Task: estimate the GGA-PBE result for HfWN (#8) ([100], [001] shear strain component = +1.12%).
Answer: electronic density of states near the Fermi level (within about 0.2 eV) 0.330 states/eV per atom, strain energy Es 0.834 meV/atom and τ 1.733 GPa

Task: estimate the GGA-PBEsol result for dimanganese boride (Mn2B) (#140) (in the Ni2B lattice).
Answer: ⟨dNN⟩ 2.117 Å and average distance from the Mn site to its 15 nearest neighbors 2.440 Å

Q: What does MACE-MPA-0 (machine-learned potential) give for YScIn2N4 (#166)?
A: The ΔEf is -0.75 eV per atom.

Q: What does MACE-MPA-0 (machine-learned potential) give for NbSbO5 (#9) ((001)-plane biaxial strain: -0.8%)?
A: The strain energy Es is 1.106 meV/atom and the mean biaxial stress (tension positive) is -1.797 GPa.

Q: What does LDA give for Sn3SiC4 (#215) ((001)-plane biaxial strain: -1.6%)?
A: The lowest Γ-point phonon frequency excluding acoustic modes (imaginary reported as negative) is 141.5 cm^-1, the ε∞ (isotropic average) is 8.886 and the directionally averaged long-wavelength refractive index is 2.981.

Q: What does GGA-PBEsol give for KAgB2H8 (#156)?
A: The theoretical band gap is 3.16 eV.

Task: estimate the GGA-PBE result for GaAlAsSb (#160) (remark: doubtful).
Answer: elastic modulus C44 28.41 GPa, isotropic Poisson ratio (VRH) 0.258, empirically predicted hardness HV 4.565 GPa, isotropic aggregate VP 4.533 km s⁻¹, polycrystalline transverse sound velocity 2.590 km s⁻¹ and Debye temperature ΘD from the average sound velocity 285.5 K

Q: What does GGA-PBEsol give for TaRhIr2 (#123) (in the TaRhCo2 lattice)?
A: The electronic density of states near the Fermi level (within about 0.2 eV) is 0.312 states/eV per atom, the mean Fermi speed is 7.436 10⁵ m/s, the direction-averaged Drude plasma frequency is 6.388 eV, the Drude plasma frequency for light polarized in the basal plane is 6.509 eV, the Drude plasma frequency for light polarized along c is 6.139 eV and the direction-averaged ρλ is 10.27 10⁻¹⁶ Ω m².

Task: estimate the revTPSS result for WTaSTe3 (P3m1).
Answer: electronic density of states near the Fermi level (within about 0.2 eV) 0.738 states/eV per atom

Q: What does PET-MAD-S 1.6 (machine-learned potential) give for TiSi2C3 (#186)?
A: The mean atomic volume is 11.2 Å³ per atom.

Task: estimate the GGA-PBE result for InAlO3 (#12) (remark: doubtful: it includes the strain energy of another functional's geometry).
Answer: ΔEf -2.13 eV per atom

Task: estimate the AM05 result for TiMo (Cmmm).
Answer: electronic density of states near the Fermi level (within about 0.2 eV) 1.187 states/eV per atom and mean Fermi speed 4.497 10⁵ m/s